DFT results

compound, case, method, remark, "E_peak (O K-edge XAS, peak 5 of 6) [eV]", "E_peak (O K-edge XAS, peak 6 of 6) [eV]"
amorphous InGaZnO4 (cooled at 3 K/ps), "O atom (neighbours Ga at 1.80 Å (which has 4 O), Zn at 1.96 Å (4 O), In at 2.16 Å (5 O)), defect-free, quenched sample 1, 1 eV broadening, energy scale calibrated to ZnO's measured peak", r2SCAN with half a core hole, such values missed their lab check; a learned potential made the glass, 545.0, 546.8